Computed values

CaYPtCu intermetallic in No. 38 by r2SCAN meta-GGA => worst-axis resistivity scaling figure of merit ρ0 × λ 20.9 ×10⁻¹⁶ Ω m²